DFT results

## ordered In₀.₅Al₀.₅P (P4̄m2), Na replacing In (Na_{In})
r2SCAN results
distance from the Na atom to its nearest neighbour, P (charge +1): 2.73 Å
displacement of the Na atom from the lattice site (charge +1): 0.62 Å
distance from the Na atom to its nearest neighbour, P (charge -1): 2.63 Å
displacement of the Na atom from the lattice site (charge -1): 0.05 Å
distance from the Na atom to its nearest neighbour, P (charge -2): 2.61 Å
displacement of the Na atom from the lattice site (charge -2): 0.01 Å